{"formula": "Cs2PbF6", "sg": "P-3m1", "case": "at 6 GPa", "xc": "r²SCAN", "lowest optical phonon at the zone centre (negative if imaginary) [cm⁻¹]": 86.98, "mean electronic relative permittivity": 2.580, "long-wavelength refractive index (mean over directions)": 1.606, "birefringence (extraordinary less ordinary index)": -0.023}
{"formula": "Y2Ru3Pt", "sg": "R-3m", "xc": "SevenNet-0 (machine-learned potential)", "shear modulus (Hill average) [GPa]": 25.34, "Young's modulus (Hill average) [GPa]": 72.64, "elastic constant C11 [GPa]": 225.6, "elastic constant C12 [GPa]": 175.7, "elastic constant C13 [GPa]": 146.5, "elastic constant C33 [GPa]": 249.1}